crystal & system & method & remark & result \\
\hline
free-standing TiO$_2$ in the rutile structure (P42/mnm, (110) slab, thickness = 4 cation layers) & 1:1 replacement of oxygen by NH, 2 per side in a 38 Å² (2×1) cell & r²SCAN+rVV10 & not checked against measurements & mean bond length of NH2 bound to 2 cations (at the surface) 2.10 Å; mean Bader charge of NH2 bound to 2 cations (at the surface) -0.53 e; mean bond length of O bound to 2 cations (at the surface) 1.82 Å; mean Bader charge of O bound to 2 cations (at the surface) -1.03 e; mean bond length of O bound to 3 cations (at the surface) 1.98 Å; mean Bader charge of O bound to 3 cations (at the surface) -1.22 e \\
a free-standing (111) film of 5 cation layers cut from polar orthorhombic (Pca21) HfO2 & polar axis c, with 2 × (O replaced by NH) on each face per 45 Å² cell & r²SCAN+rVV10 & not checked against measurements & mean bond length of NH2 bound to 2 cations (at the polarization's negative face) 2.29 Å; mean Bader charge of NH2 bound to 2 cations (at the polarization's negative face) -0.62 e; mean bond length of O bound to 2 cations (at the polarization's negative face) 1.99 Å; mean Bader charge of O bound to 2 cations (at the polarization's negative face) -1.27 e; mean bond length of O bound to 3 cations (at the polarization's negative face) 2.14 Å; mean Bader charge of O bound to 3 cations (at the polarization's negative face) -1.34 e \\
freestanding (110)-oriented ZrO$_2$ thin film 8 cation layers thick, cut from the ferroelectric orthorhombic Pca2_1 phase & polar axis ∥ c, double-sided NH$_3$ adsorption at 3 per 37 Å² per face & r²SCAN+rVV10 & not checked against measurements & mean bond length of NH2 bound to 2 cations (at the surface) 2.32 Å; mean Bader charge of NH2 bound to 2 cations (at the surface) -0.63 e; mean Bader charge of NH3 bound to no cations (at the surface) -0.01 e; mean bond length of NH3 bound to 1 cation (at the surface) 2.36 Å; mean Bader charge of NH3 bound to 1 cation (at the surface) 0.05 e; mean bond length of O bound to 3 cations (at the surface) 2.12 Å \\
a free-standing (10-10) film of 6 cation layers cut from wurtzite (P63mc) AlN & 2×1 cell, with 1 NH3 taken up on each face per 31 Å² cell & r²SCAN+rVV10 & not checked against measurements & mean bond length of NH2 bound to 2 cations (at the surface) 2.06 Å; mean Bader charge of NH2 bound to 2 cations (at the surface) -0.82 e \\